Computed values

Fe6 Ge1 Mn3 Si2 (Immm) by DFT-PBEsol -> atomic volume 10.7 A^3/atom